Computed values

Within r2SCAN, ruthenium diffusion along the Σ9 (114)[1-10] symmetric tilt grain boundary in bcc Mo (remark: this method missed its lab check) is found to have an energy of substitutional Ru relative to the lowest-energy Ru configuration there of 0.00 eV, an energy of the Ru–vacancy complex on Mo sites above the most stable Ru configuration there of 1.61 eV and a relative energy of the Ru interstitial or interstitialcy, referenced to the most stable Ru state there of 0.99 eV.